First-principles data

C₂₀H₂₀MnN₂O₈ (space group #2)
functional: r2SCAN+rVV10
shear modulus: 9.1 GPa
Young's modulus of elasticity: 24.0 GPa
ν: 0.32
calculated density: 1.72 g/cm3
K: 19.5 GPa
universal anisotropy index A^U: 5.8

CuZn₂SeO₆ (space group #15)
functional: r2SCAN meta-GGA
shear modulus: 53.1 GPa
Young's modulus of elasticity: 143 GPa
ν: 0.35
calculated density: 5.77 g/cm3
K: 157 GPa
universal anisotropy index A^U: 1.6